First-principles data

compound, symmetry, case, functional, remark, result
parallel two-layer stack with HfS2 (AbC) below and SnS2 (AbC) above, -, "stacking sequence read from the bottom up, capital letters denote anions, lattice-matched by strain", optB86b-vdW, not checked against measurements, electrostatic potential difference (vacuum above minus vacuum below) -45.8 mV; interlayer shear frequency ωS in the rigid-layer model 17.8 cm-1; rigid-layer compressional mode frequency 32.6 cm-1
anatase TiO2, I41/amd, Cu on Ti's site, r2SCAN with HSE06 band edges, such peaks were too low in GaN; this method missed its lab check on levels, "Eem (radiative h⁺ capture, initial charge -2) 1.12 eV"
β-silicon nitride, -, "substitutional Al impurity at the Si site paired with the O interstitial (Al(Si)–O(i)), charge 0, spin 1/2, about C1 symmetry, nucleus: Si with 4 N at 1.70 to 1.78 Å, 2.43 Å from the atom with the most spin", r2SCAN on HSE06 geometries, -, net spin within the atom's Voronoi cell 0.001 electrons
Ru(O)H⁺ → RuH⁺ + O (gas phase), -, -, ωB97M-V//ωB97X-D3(BJ), not checked against measurements; a ground state's spin is unsure, dissociation energy D_0 3.91 eV